formula & case & method & remark & shortest Si-Ru bond length at the antisite atom [Å] & minimum Si-Si interatomic distance measured from the antisite atom [Å] & Bader atomic charge, Si antisite atom [e] & V_Voronoi of the Si antisite atom [Å³] \\
\hline
Si substituting for Co at the coincidence interface of Si-terminated CoSi2(111) with Ru(0001) & most stable site, one antisite atom per 0.86 nm², matched at 7:13 surface cells, rotated by 5.2°, Ru strained by 2% and 2% & r²SCAN & an idealized interface, with no sites tried inside the Ru & 2.57 & 2.60 & 0.12 & 14.7 \\